{"compound": "NbFe4Rh intermetallic", "space_group": "F-43m, No. 216", "system": "++−− spin pattern", "method": "DFT-PBEsol", "magnetic moment [μB per atom]": 0.00}
{"compound": "SrMnGa3", "space_group": "Pm-3m", "method": "hybrid DFT (HSE06)", "magnetic moment [μB per atom]": 0.00}
{"compound": "chromium titanium aluminum carbide (TiCr2AlC2)", "space_group": "P6_3/mmc, No. 194", "system": "+1% axial strain in the [0001] direction", "method": "DFT-PBEsol", "magnetic moment [μB per atom]": 0.22}
{"compound": "thulium oxyselenide (Tm2O2Se)", "space_group": "P-3m1, No. 164", "method": "PBEsol+SOC", "magnetic moment [μB per atom]": 0.67}
{"compound": "sodium molybdenum gallium fluoride (NaMoGa2F6)", "space_group": "Fm-3m, No. 225", "method": "DFT (r2SCAN)", "magnetic moment [μB per atom]": 0.30}
{"compound": "TbPtC2", "space_group": "Amm2", "system": "+1% uniaxial strain along [100]", "method": "mBEEF", "remark": "doubtful: the run may have ended in a false, metastable or unconverged electronic or spin state", "magnetic moment [μB per atom]": 1.46}
{"compound": "MnRuIrGa intermetallic", "space_group": "R3m, No. 160", "method": "DFT-PBEsol", "magnetic moment [μB per atom]": 0.00}
{"compound": "NiPd2Fe", "space_group": "P4/mmm", "system": "-1% biaxial strain in the (001) plane", "method": "MVS", "magnetic moment [μB per atom]": 1.18}
{"compound": "GdCoPbSi2", "space_group": "C2", "method": "hybrid DFT (HSE06)", "magnetic moment [μB per atom]": 1.36}
{"compound": "Sc3CoCu2 intermetallic", "space_group": "P4/mmm, No. 123", "system": "using the Sc3CoAu2 cell parameters", "method": "MGGAC", "magnetic moment [μB per atom]": 0.08}
{"compound": "copper rhodium fluoride (CuRhF6)", "space_group": "P-3, No. 147", "method": "DFT-PBEsol", "remark": "doubtful", "magnetic moment [μB per atom]": 0.08}
{"compound": "PtNi9 intermetallic", "space_group": "P-6m2, No. 187", "system": "FM state", "method": "BEEF-vdW", "magnetic moment [μB per atom]": 0.60}
{"compound": "ScInGaTiO6", "space_group": "R3, No. 146", "method": "mBEEF", "magnetic moment [μB per atom]": 0.10}
{"compound": "Ni3Fe3Cu2", "space_group": "Cmmm", "method": "hybrid DFT (HSE06)", "magnetic moment [μB per atom]": 1.50}
{"compound": "Co6CuAg intermetallic", "space_group": "Pmm2, No. 25", "system": "under an applied pressure of 10 GPa", "method": "DFT (LDA)", "magnetic moment [μB per atom]": 1.19}
{"compound": "barium nickel indium oxide (BaNi4InO7)", "space_group": "F-43m, No. 216", "method": "DFT-PBEsol", "magnetic moment [μB per atom]": 0.69}